Computed values

According to DFT-LDA, the (100) surface of CuAsSe2 in Pna21 (3.8 Å film) (remark: doubtful: it includes the strain energy of another functional's geometry) has a γ_surf of 0.29 J m⁻².

At the WC level, the (100) surface of Rb2RuCl5Br in I4mm (7.0 Å film) (remark: doubtful: it includes the strain energy of another functional's geometry) shows a γ_surf of 0.14 J m⁻².

At the DFT (PBEsol) level, a (010) slab of Ca3Ni2Sn4 in No. 12 (4.6 Å thick film) shows a γ_surf of 0.92 J m⁻².

According to TM, a (11-20) slab of In5NP3As in No. 160 (6.1 Å thick film) (remark: doubtful: it includes the strain energy of another functional's geometry) has a γ_surf of 0.65 J m⁻².

At the hybrid DFT (HSE06) level, a (001) slab of UB2C in No. 51 (4.1 Å thick film) (remark: doubtful: it includes the strain energy of another functional's geometry) shows a γ_surf of 3.20 J m⁻².

At the hybrid DFT (HSE06) level, a (11-20) slab of SrPdSb in No. 194 (9.0 Å thick film) (remark: doubtful: it includes the strain energy of another functional's geometry) shows a γ_surf of 0.88 J m⁻².

At the PET-MAD-S 1.6 (machine-learned potential) level, the (10-11) surface of Pd7Ag6 in R-3m (4.4 Å film) shows a γ_surf of 1.25 J m⁻².

At the PET-OMat-S (machine-learned potential) level, a (001) slab of MnGaSn in No. 139 (12.2 Å thick film) shows a γ_surf of 0.56 J m⁻².